We ran HSE06 on r2SCAN geometries on an H atom (neighbours Zn at 1.62 Å (which has 3 O), Zn at 1.76 Å (4 O); nearest O at 2.54 and 2.58 Å) at an O vacancy holding two H (charge 0; as two H on metals; the missing O was bonded to 2 In and 2 Zn; nearest metals In at 1.9 Å, In at 2.2 Å, Zn at 2.3 Å, Zn at 2.3 Å and Ga at 3.4 Å) in low-density a-InGaZnO4 (ρ = 5.24 g/cm³) (remark: such values missed their lab check, which had only other elements; a learned potential made the glass) and found that its ²H quadrupolar coupling constant (C_Q) is 0.051 MHz and its η (EFG) is 0.65.